protolytic elimination of HCl from HfCl4 + N2H4 to form Hf(NH2NH)Cl3 in the gas phase by r2SCAN-D4//ωB97X-D3(BJ) (remark: the same calculation in ωB97M-V missed its lab check on transition metals' reaction enthalpies) => molar reaction enthalpy ΔrH at T = 298 K 21.1 kJ/mol
aqueous cleavage of the Si-H bond of Si(SiH3)3-H (a cluster model of silicon) by HF with HCl, 3 additional explicit water molecules, 1 M preassociated etchant, direct pathway without adduct formation by B3LYP-D4/C-PCM (remark: this method missed its lab check) => ΔG(lower → upper point) at T = 25 °C using the barrier-determining pair from ωB97M-V 107.6 kJ/mol
TiO2:Al (rutile, 2 Al_Ti + 1 V_O in 8 f.u.), epitaxial (001) film at a biaxial strain of -1%, most stable of the arrangements tested, Cm phase by r2SCAN+rVV10 (remark: not checked against measurements) => average Al bond length 1.867 Å, smallest nearest-neighbor distance around Al 1.781 Å, effective CN of Al atoms 5.5, largest deviation of Al from its ideal lattice site 0.28 Å, average Ti bond length 1.923 Å, smallest nearest-neighbor distance around Ti 1.754 Å
the gas-phase reaction SnCpCl3 → SnCl3 + Cp by PBE0-D3(BJ) (remark: not checked against measurements) => BDE_298 210.4 kJ/mol, reaction entropy at 298 K and 1 bar 190 J/(mol K)